DFT results

Cu3Li4 in I4/mmm, tetragonal by PBEsol => density of states within about 0.2 eV of the Fermi energy 0.361 states/eV per atom
InNiPdSn in P4mm, tetragonal by rMS-RPBEl => density of states within about 0.2 eV of the Fermi energy 0.380 states/eV per atom, mean Fermi speed 6.569 10⁵ m/s
WC-type TeZr, [1-100] axis strained uniaxially by +1.5% by PBEsol (remark: doubtful: the average over energy may be far from the value at the Fermi level itself, and can even change the other way) => density of states within about 0.2 eV of the Fermi energy 0.166 states/eV per atom
GeO2Pb6Si in P4/mmm, tetragonal, with the lattice vectors of Ca6SiGeO2 by LDA => density of states within about 0.2 eV of the Fermi energy 0.179 states/eV per atom
Cd4Pd2GaAl in P-6m2, -1.2% biaxial strain in the (0001) plane by PBEsol => density of states within about 0.2 eV of the Fermi energy 0.209 states/eV per atom, avg. in-plane stress (+ = tension) -2.419 GPa
IrRh3W4 in Fmm2, orthorhombic by PBEsol => density of states within about 0.2 eV of the Fermi energy 0.689 states/eV per atom
GePdSe4 in P2/m, monoclinic, biaxial ε∥ = +1%, (100) plane by rev-vdW-DF2 => density of states within about 0.2 eV of the Fermi energy 0.305 states/eV per atom, E_strain 1.896 meV atom⁻¹, avg. in-plane stress (+ = tension) 1.341 GPa
CuTiV in Cmmm, orthorhombic by PBEsol => density of states within about 0.2 eV of the Fermi energy 1.015 states/eV per atom, GH 32.10 GPa, Hill-averaged Young's modulus 89.96 GPa, ν_VRH 0.401, longitudinal sound velocity vl (polycrystalline) 5.404 km s⁻¹, transverse acoustic velocity vT in polycrystalline form 2.196 km s⁻¹
Ge in Im-3m, cubic by GW (G0W0@PBE) => density of states within about 0.2 eV of the Fermi energy 0.489 states/eV per atom, mean Fermi speed 15.97 10⁵ m/s
Ba2BrClCuO2 in I4mm, tetragonal, with the lattice vectors of Sr2CuO2ClBr by r2SCAN => density of states within about 0.2 eV of the Fermi energy 0.111 states/eV per atom
HfS6TaV in R3, rhombohedral by r²SCAN+D3(BJ) => density of states within about 0.2 eV of the Fermi energy 0.394 states/eV per atom, spin polarization ratio near the Fermi energy 99.19 %, highest spin moment of any atom 1.710 μ_B
InMg5Ru4 in P4/mmm, tetragonal by r²SCAN+SOC => density of states within about 0.2 eV of the Fermi energy 0.876 states/eV per atom
CrGeMnV in F-43m, cubic by LDA => density of states within about 0.2 eV of the Fermi energy 1.088 states/eV per atom, mean Fermi speed 2.263 10⁵ m/s, highest spin moment of any atom 0.000 μ_B, spin polarization ratio near the Fermi energy -49.73 %
BiGaSn in I4mm, tetragonal, biaxial ε∥ = -1%, (100) plane by HSE06 => density of states within about 0.2 eV of the Fermi energy 0.391 states/eV per atom, mean Fermi speed 13.25 10⁵ m/s, E_strain 1.205 meV atom⁻¹, avg. in-plane stress (+ = tension) -0.872 GPa
Ir3Pb4 in R-3m, rhombohedral, with the lattice vectors of Ir3Sn4 by PBEsol => density of states within about 0.2 eV of the Fermi energy 0.422 states/eV per atom
IrTa in Pm-3m, cubic by AM05 => density of states within about 0.2 eV of the Fermi energy 1.296 states/eV per atom, mean Fermi speed 4.827 10⁵ m/s